Calculated properties

Task: estimate the r2SCAN result for a Ga atom (bonded to 4 O at 1.84 to 1.95 Å) in non-crystalline Ga-Zn oxide of metal composition Ga:Zn = 2:1 (sample 8, generated by quenching, no defect introduced) (remark: such values missed their lab check; a learned potential made the glass).
Answer: ⁷¹Ga C_Q 15.5 MHz and η_Q 0.66

Q: What does HSE06 on r2SCAN geometries give for a Ga atom (bonded to 4 O at 1.80 to 1.89 Å) (the 2nd highest in coupling of 3 such) in non-crystalline Ga-Zn oxide of metal composition Ga:Zn = 5:1 (sample 7, generated by quenching, no defect introduced) (remark: such values missed their lab check; a learned potential made the glass)?
A: The ⁷¹Ga C_Q is 22.1 MHz.